When interstitial oxygen close to the interface of Al2O3 with the (0001) face of 4H-SiC (0.4 Å into the amorphous Al2O3 from interface 2, the C face, (000-1), of 4H-SiC against Al2O3, bonded to 1 C + 2 Si at charge +2, bonded to 1 Al + 1 C at charge -2) is calculated with HISS (remark: one site in one model; shallow levels aren't counted; includes a wider rearrangement of the stack; involves a charge that breaks a bond of the interface's own; its depth differs with its charge), the stable charge state at the VBM of 4H-SiC is 2 e and the stable defect charge in the n-type limit (EF = E_CBM) of 4H-SiC is -2 e.